Computed values

GW (G₀W₀@PBE) run on B₂NP (P4̄m2), -2.4% (001) biaxial strain finished: calculated minimum vertical band gap = 1.220 eV